DFT results

| Compound | Space group | System | Theory | Remark | Result |
|---|---|---|---|---|---|
| zincblende AlN with 8.33% Sb cation substitution | - | relaxed lattice parameters and positions (zero stress), one Al₄₄Sb₄N₄₈ SQS, no configurational averaging | r²SCAN+rVV10 | the same calculation in HSE06 missed its lab check | calculated band gap (counting any defect levels) 0.86 eV |
| iridium(IV) oxide (IrO₂) | P4₂/mnm, tetragonal | interstitial S diffusion, stable site: S on an O site with the O kicked out, topmost saddle for [001] hopping, S surrounded by 3 O and 2 Ir | DFT (r2SCAN) | - | lower local-mode energy ħω_⊥ of sulfur transverse to the path (frozen host) 34 meV; vibrational quantum of S for the higher of two modes orthogonal to the reaction coordinate (rigid host) 41 meV |
| single layer of Ga₂O₃ adopting an α-In₂Se₃-type lattice | - | in a form with sixfold metals and the middle anion centred (AbCaB), on its own relaxed lattice | DFT-PBEsol | not checked against measurements | energy relative to the polar phase 56.13 meV per 5-atom cell |
| near-interfacial O_i defect in an a-Al₂O₃/a-InGaZnO₄ stack | - | 4.4 Å from interface 1 in a-InGaZnO₄, bonded to 2 O for q = +2 and to 2 Ga + 1 Zn for q = -2 | hybrid DFT (HSE06) | one site in one model; a metastable level; includes a wider rearrangement of the stack; the defect moves or rebonds away from this site; not converged with the cell's size; this method missed its lab check | (-1/-2) charge transition level above the VBM of amorphous InGaZnO₄ 1.52 eV; trap depth below the conduction band of amorphous InGaZnO₄, -1/-2 transition 1.11 eV; (-1/-2) charge transition level above the VBM of amorphous Al₂O₃ 1.10 eV; trap depth below the conduction band of amorphous Al₂O₃, -1/-2 transition 4.33 eV |
| ferroelectric Pca2_1 ZrO₂(111) film sandwiched between Ru(0001) electrodes under short-circuit conditions | - | 6 cation planes thick, hcp Ru strained to fit the film, abrupt single-domain model, polarization counted from cubic fluorite, with 1 O removed for each outermost cation at its top interface, polarized away from the top interface | r²SCAN+rVV10 | not checked against measurements | electron barrier shift ΔΦe at the upper interface (nonstoichiometric minus stoichiometric) -0.22 eV |
| hydroxylated m-ZrO₂(-111) at a bridging OH coverage of 4.5 nm⁻² | - | C atom (in C6H18N3Ti; bonded to 3 H and N; one of 6 alike) of the adsorbed product of the step O-H* + Ti(NMe2)4 → O-Ti(NMe2)3* + HNMe2, adsorbed at a surface density of 0.75 × 10¹⁴ per cm² | r²SCAN+rVV10 | the product may have lower forms | d_min(C–H) 1.09 Å; C-H bond length (max) 1.10 Å; length of the C–N bond 1.46 Å; height h above the top non-H atom of the adsorbate-free slab 1.7 Å |
| nitrogen-containing GeO₂ on the (001) surface of germanium | - | N atom (bonded to 3 Ge at 1.82 to 1.92 Å; 3.7 Å from the defect's centre; 0.9 Å into the amorphous GeO2 from the interface) at a Ge dangling bond (backed by three Ge) (charge -1; 0.5 Å into the Ge from the interface) in a stack | hybrid DFT (HSE06) | one small model of the interface | net charge on N from ground-state IAO population analysis -0.96 e |
| luzonite-type Ga₀.₇₅Al₀.₂₅As | - | Mg at the Al position, atomically ordered alloy | r²SCAN with HSE06 band edges | this method missed its lab check | upper limit of the stable charge-state range 0.00 e; lowest stable charge state q -1 e |
| rutile-type TiO₂ with 2 La and 1 W substituted on the Ti sublattice per 16-formula-unit cell | - | lowest-energy arrangement identified, zero stress, space group P1, ideal rutile cell setting with a ≤ b | PBEsol on r²SCAN+rVV10 geometries | not checked against measurements; the rutile cell is partly reconstructed; the rutile cell can't hold a distortion that may lower it | mean Born effective charge Z*aa of La 4.24 e; bb component of the Born effective charge tensor averaged over La sites 4.22 e; mean Born effective charge Z*cc of La 5.41 e; mean Born effective charge Z*aa of O -2.75 e; bb component of the Born effective charge tensor averaged over O sites -2.75 e; mean Born effective charge Z*cc of O -3.12 e |
| amorphous oxide with a metal composition of In:Ga:Zn = 3:2:1 | - | O atom (bonded to 1 In and 2 Ga; 2.71 Å from the defect) at an O vacancy (charge +2; the missing O was bonded to 1 In, 1 Ga and 1 Zn; nearest metals Ga at 2.1 Å, Zn at 2.1 Å, In at 2.2 Å, Ga at 3.1 Å and Ga at 3.3 Å) | HSE06 on r²SCAN geometries | such values missed their lab check; a learned potential made the glass | ¹⁷O quadrupole coupling constant (C_Q) 6.57 MHz |
| hexagonal lanthanum sesquioxide | - | Al–Zr complex (Al_La–Zr_La), charge -1, C1 symmetry, local vibrational mode: the 3rd highest of 4 found about its light atoms, mostly of atoms other than the defect's Al | RPBE at r²SCAN's lattice | its lab check passed, but had no case like this | harmonic vibrational frequency 641 cm-1 |
| amorphous oxide with a metal composition of In:Ga:Zn = 4:1:1 | - | In atom (bonded to 5 O; 2.01 Å from the defect) at an O vacancy with one H 4.0 Å away (charge -1; as H on metal; the missing O was bonded to 4 In; the metals nearest to the vacant site are In at 1.7 Å, In at 1.9 Å, In at 2.0 Å, Zn at 3.7 Å and Ga at 3.8 Å) | HSE06 on r²SCAN geometries | such values missed their lab check, which had only other elements; a learned potential made the glass; metals trap two of the electrons, and in HSE06 such forms are almost never as stable as charge +1 | quadrupole coupling constant C_Q of ¹¹⁵In 175 MHz |
| a single Hf adatom on Al(111) | - | - | transition-state theory on r²SCAN+rVV10 | this method missed its lab check on barriers; only a scale, as the barrier is under 3 kT | single-path hopping rate in the most favourable direction at 250 °C 9.9e+10 s⁻¹; single-path hopping rate in the most favourable direction at 400 °C 1.7e+11 s⁻¹ |
| rutile SnO2 | P42/mnm | Ga on Sn's site next to a vacancy of O, charge +2, spin 1/2, about Cs symmetry, nucleus: Sn with 6 O at 2.05 to 2.11 Å, 4.7 Å from the atom with the most spin, mean of 2 alike | hybrid DFT (HSE06) | - | spin density integrated over the atom's Voronoi cell 0.000 electrons; integrated d spin density inside the atomic PAW sphere 0.001 electrons |
| 4H-carborundum | - | Mg–F complex (Mg_Si–Fᵢ), 4H polytype, charge 0, Cs symmetry, local vibrational mode: the highest of 6, mostly of atoms other than the defect's F and Mg | RPBE at r²SCAN's lattice | may lie within the host's longitudinal optical band | harmonic vibrational frequency 962 cm-1 |
| hydroxylated alpha-Al₂O₃ (0001) carrying 15.3 × 10¹⁴ bridging OH/cm² | - | band of the Al-O stretch of OH bonded to two Al and Hf (one mode per cell) at the reacting site before the step O-H* + O-Hf(OH)3* → (O)2Hf(OH)2* + H2O (earlier: HfCl4 binds at O-H and loses Cl as HCl, then H2O replaces the grafted group's Cl with OH, releasing HCl (three times)), A_cell = 1.4 nm² | r²SCAN+rVV10 | - | average bond length for the stretching mode 1.847 Å; longitudinal interatomic force constant (Cartesian IFC) of the bond 8.1 eV/Å² |